Within DFT-r2SCAN, a complex of a substitutional C impurity at the O site and a K interstitial defect in quartz (SiO$_2$) in #154 (charge -1, C1 symmetry, local vibrational mode: the only one, in a phonon gap) is found to have a fraction of the mode's kinetic energy on a nearby O atom (smaller contribution of 2 such atoms) of 0.02 and an angle between the c axis and the displacement of the defect C atom of 52 deg.

Within DFT-r2SCAN, a complex of a substitutional P impurity at the Si site and a native C interstitial in 4H-SiC in #186 (4H polytype, charge +1, Cs symmetry, local vibrational mode: the 4th highest of 4, in a phonon gap) (remark: the ground state's spin is unsure) is found to have a kinetic energy fraction of the mode localized on the larger contributor of the 2 C neighbors at 1.82 Å from the defect P of 0.03 and a lower of the kinetic energy distribution (KED) fractions for the 2 carbon atoms 1.82 Å from the defect's phosphorus of 0.03.

Interstitial C next to interstitial H in diamond cubic Si in Fd-3m (charge 0, C1 symmetry, local vibrational mode: the 3rd highest of 7, a bend or wag of H across its bond to C) was studied in DFT-r2SCAN, where its proportion of the vibrational mode's kinetic energy localised on the hydrogen of the defect equals 0.90, its proportion of the vibrational mode's kinetic energy localised on the carbon of the defect equals 0.08 and its angular deviation from ⟨100⟩ of the motion of the hydrogen atom in the defect equals 15 deg.

Within DFT-r2SCAN, interstitial H next to interstitial H in monoclinic HfO2 in P21/c (charge 0, C1 symmetry, local vibrational mode: the highest of 4, mainly a stretch of H-H) is found to have a fraction of the mode's kinetic energy on one of the two H atoms of the defect of 0.51 and a modal KE fraction on the other defect H of 0.49.